Computed values

According to r2SCAN+rVV10, a substrate-free ZrO₂ film with a thickness of 4 cation layers, cut parallel to the (101) plane of the polar Pca21 crystal (polar axis c, with 3 H2O taken up on each face and 1 × (H⁺ taken off on the positive face and H⁺ added on the negative face) per 37 Å² cell) (remark: not checked against measurements) has a cation layer 1–2 spacing (numbering from the +P face) of 1.642 Å, a cation layer 2–3 spacing (numbering from the +P face) of 1.929 Å and a cation layer 3–4 spacing (numbering from the +P face) of 1.759 Å.
According to one-shot HSE06 on r2SCAN+rVV10 orbitals and geometries, a free-standing (101) film of 8 cation layers cut from polar orthorhombic (Pca21) HfO2 (polar axis c, with 3 × (O added as a peroxide) on each face per 36 Å² cell) (remark: not checked against measurements) has a parent bulk phase energy with the monoclinic (P21/c) bulk set to zero of 71.9 meV per cation.
At the harmonic transition-state theory on optB88-vdW//rev-vdW-DF2 level, the step in which adsorbed NbBr₅ and adsorbed SiI₃ react to give adsorbed NbBr₄ and adsorbed SiBrI₃ on Si-terminated NbSi₂(101̄2) (remark: the same calculation in rev-vdW-DF2 missed its lab check on barriers; further bonds break past the saddle) shows a log10 of the forward rate constant in s⁻¹ at 200 °C, per site at unit coverages of 2.8, a log10 of the forward rate constant in s⁻¹ at 300 °C, per site at unit coverages of 4.5, a log10 of the forward rate constant in s⁻¹ at 400 °C, per site at unit coverages of 5.7 and a log10 of the backward rate constant in site⁻¹ s⁻¹ at 300 °C and unit coverages of 8.6.
According to transition-state theory on optB88-vdW//r2SCAN+rVV10, H2O adsorbed on a full inhibitor layer of benzotriazole (bound by benzotriazole + NH2* → C6H4N3* + NH3; 3.4 per nm²) on amorphous Si₃N₄ with 4.3 NH₂ and 4.3 NH per 100 Å² of surface (1.16 nm² cell) (remark: r2SCAN+rVV10 missed its lab check on layers' densities and losses; one patch of a glass that a learned potential made; the slab has a lower form) has an Arrhenius activation energy for molecular desorption (250 °C) of 0.54 eV, a base-10 logarithm of the rate constant for desorption of the intact molecule in s⁻¹ at 150 °C of 9.3, a base-10 logarithm of the rate constant for desorption of the intact molecule in s⁻¹ at 250 °C of 10.5, a base-10 logarithm of the rate constant for desorption of the intact molecule in s⁻¹ at 350 °C of 11.4 and a base-10 logarithm of the rate constant for desorption of the intact molecule in s⁻¹ at 450 °C of 11.9.